Computed values

| Crystal | Symmetry | System | Theory | Remark | Result |
|---|---|---|---|---|---|
| rhombohedral Zr7SiAs6 | No. 148 | interstitial helium atom (He_i) | r2SCAN | in a cell of 14 atoms | binding energy of a single interstitial He atom -2.76 eV; V(host + one He atom) − V(host) 8.9 Å^3 |
| tetragonal intermetallic NaHfPd6 (201) surface | No. 123 | - | r2SCAN | - | vacuum work function 4.09 eV |